Formula, Space group, Case, Theory, Remark, Result, experimental value
LuPd(100) (Pm-3m) on top of RuIn3(001) (P42/mnm), -, -, r2SCAN+rVV10, -, shortest interatomic distance across the interface 2.78 Å; interfacial dipole shift -0.56 eV, -
Pcca BiGaO3(001) on F-43m SiC(110), -, -, r2SCAN+rVV10, -, work of separation per unit area 2.21 J m⁻²; shortest interatomic distance across the interface 1.66 Å; interfacial dipole shift -0.29 eV, -
"In0.625Al0.1875Ga0.1875P/AlGaAs (Al content 62.5%) heterojunction, (001) orientation, at the in-plane lattice constant of GaAs", -, -, HSE06+SOC, -, CBO (Al0.625Ga0.375As relative to In0.625Al0.1875Ga0.1875P) 0.148 eV; VBO (In0.625Al0.1875Ga0.1875P relative to Al0.625Ga0.375As) -0.216 eV; theoretical band gap of In0.625Al0.1875Ga0.1875P 2.024 eV; theoretical band gap of Al0.625Ga0.375As 1.955 eV, -
AuSn(10-11) (P63/mmc) on top of LaAsTe(101) (Pnma), -, -, r2SCAN+rVV10, this method failed a lab check: work of separation, work of separation per unit area 1.15 J m⁻², -
CuAl2 contact on AlN(000-1), -, -, r²SCAN, -, interfacial energy σ 1.48 J m⁻², -
P21/c Ca3WO6(001) on P4mm BaTiO3(100), -, -, r2SCAN+rVV10 with HSE06 band edges, -, VBO (Ca3WO6 relative to BaTiO3) -0.54 eV; CBO (Ca3WO6 relative to BaTiO3) 0.79 eV, -
Ni3Se2(01-12) (R32) on top of GaF3(10-14) (R-3c), -, -, r2SCAN+rVV10, this method failed a lab check: work of separation, work of separation per unit area 0.66 J m⁻², -
Mg_Ga at the TiN(111)/GaN(10-10) interface, -, 3.03 × 10¹⁴ atoms per square centimeter, r²SCAN, a lone dopant may differ; an idealized interface; this method failed its lab check on Si and Ge, "n-type SBH modulation by the interfacial dopant, relative to the undoped contact 0.84 eV", -
interstitial hydrogen segregated at the NiSi0.5Ge0.5(010)/Si0.5Ge0.5(001) interface, -, 1.62 × 10¹⁴ atoms per square centimeter, r²SCAN, another sort of site lies lower; a nearly equal site gives another shift; an idealized interface; this method failed its lab check, interfacial segregation energy relative to bulk Si0.5Ge0.5 -1.22 eV; interfacial segregation energy relative to bulk NiSi0.5Ge0.5 -0.47 eV; dopant energy in bulk NiSi0.5Ge0.5 relative to bulk Si0.5Ge0.5 -0.74 eV, -
TiAl3(112) (I4/mmm) on top of AlPO4(10-10) (P3121), -, -, r2SCAN+rVV10, this method failed a lab check: work of separation, work of separation per unit area 0.60 J m⁻², -
Fm-3m Ba2MgWO6(110) on P-4m2 AlInP2(112) [zincblende (110)], -, -, r2SCAN+rVV10 with HSE06 band edges, -, VBO (Ba2MgWO6 relative to AlInP2) -2.75 eV; CBO (Ba2MgWO6 relative to AlInP2) -0.65 eV, -
P63/mmc Zr(0001) on Pm-3m Ca3BiN(110), -, -, r2SCAN+rVV10, -, shortest interatomic distance across the interface 2.09 Å; interfacial dipole shift 3.10 eV, -
In-for-Ge/Si substitution at the Ti5Si3(0001)/Si0.5Ge0.5(111) heterointerface, -, 1.88 × 10¹⁴ atoms per square centimeter, r²SCAN, another sort of site lies lower; the contact is strongly strained; an idealized interface; this method failed its lab check, energy at the Ge site in bulk Si0.5Ge0.5 relative to the main interface site 1.50 eV; energy at the Si site in bulk Si0.5Ge0.5 relative to the main interface site 1.42 eV; energy change on moving the dopant from the main interface site to the Si site in the sixth atomic layer on the Si0.5Ge0.5 side 1.34 eV; energy to move the dopant from the main interface site to the Ge site in the third atomic layer of Si0.5Ge0.5 0.78 eV; energy at the Si site in the second atomic layer of Si0.5Ge0.5 relative to the main interface site 0.00 eV; energy at the Ge site in the second atomic layer of Si0.5Ge0.5 relative to the main interface site 0.35 eV, -
P21/c La2Si2O7(011) on Pm-3m TlCl(100), -, -, r2SCAN+rVV10 with HSE06 band edges, -, VBO (La2Si2O7 relative to TlCl) -1.13 eV; CBO (La2Si2O7 relative to TlCl) 3.55 eV, -
AgInSe2, "I-42d, No. 122", -, dielectric-dependent hybrid r2SCAN, -, theoretical energy gap including spin-orbit interaction 1.07 eV, "band gap 1.2 eV (chalcopyrite, direct)"
"In0.375Ga0.625As0.1875P0.8125/In0.6875Ga0.3125As0.25P0.75 heterojunction, (001) orientation, at the in-plane lattice constant of AlAs", -, -, HSE06+SOC, -, CBO (In0.6875Ga0.3125As0.25P0.75 relative to In0.375Ga0.625As0.1875P0.8125) -0.267 eV; VBO (In0.375Ga0.625As0.1875P0.8125 relative to In0.6875Ga0.3125As0.25P0.75) -0.118 eV; theoretical band gap of In0.375Ga0.625As0.1875P0.8125 1.736 eV; theoretical band gap of In0.6875Ga0.3125As0.25P0.75 1.351 eV, -
a-Zr0.8Sr0.2O1.8/MoS2 monolayer gate stack, -, -, dielectric-dependent PBE0, a learned potential made the glass; this method failed its lab check, theoretical band gap of the dielectric 5.827 eV, -
Re3B contact on ZnO(10-10), -, -, r2SCAN with HSE06 band edges, this method failed its lab check, n-type Schottky barrier -0.03 eV; p-type Schottky barrier 2.53 eV, -
Te substituting for Ge or Si at the Ge/Si(110) heterointerface, -, 1.59 × 10¹⁴ atoms per square centimeter, r²SCAN, -, "energy difference ΔE for Si-site substitution in bulk-like Si, measured from the main interface site 0.13 eV; energy on the substitutional site in the fifth atomic layer of Si relative to the main interface site 0.14 eV; energy at the substitutional site in the third Si atomic layer relative to the main interface site 0.17 eV; E_rel (substitutional, Si atomic layer 2, main interface site = 0) 0.21 eV; site energy w.r.t. the main interface site (substitutional, 1st Si atomic layer) 0.23 eV; site energy w.r.t. the main interface site (substitutional, 1st Ge atomic layer) 0.07 eV", -
Na2S(111) (Fm-3m) on top of AlF3(0001) (R-3c), -, -, r2SCAN+rVV10, -, work of separation per unit area 0.99 J m⁻²; shortest interatomic distance across the interface 2.20 Å; interfacial dipole shift -2.44 eV, -
anti-rutile-structured Ti2N(101) covered by CuZn(110), -, -, r2SCAN+rVV10, -, interface separation energy 2.77 J m⁻²; work of adhesion (lesser of the work of separation and twice the metal surface energy) 2.77 J m⁻²; equilibrium wetting angle θeq 44 deg; interface distance d_int 1.88 Å, -
BiOCl(001) (P4/nmm) on top of W(100) (Im-3m), -, -, r2SCAN+rVV10, carriers leaked into the film; an idealized interface; this method failed its lab check, ion-clamped inverse interfacial capacitance Ci⁻¹ -1.5 m²/F; excess equivalent oxide thickness Δteq at fixed ionic positions -0.5 Å, -
film of BaAl2O4(0001) (P6322) on HfSe3(001) (P21/m), -, -, r2SCAN+rVV10 with HSE06 band edges, -, VBO (BaAl2O4 relative to HfSe3) -1.13 eV; CBO (BaAl2O4 relative to HfSe3) 3.68 eV, -
TiP contact on 4H-SiC(0001), -, -, r2SCAN with HSE06 band edges, this method failed its lab check, n-type Schottky barrier 0.93 eV; p-type Schottky barrier 2.20 eV, -